Computed values

According to hybrid DFT (HSE06), Fe2Pd3Pt3 (Fmmm) (remark: not the ground state; doubtful: it includes the strain energy of another functional's geometry) has an energy of mixing from FePd3 and FePt3 in the Pm-3m structure of -4.995 meV/atom.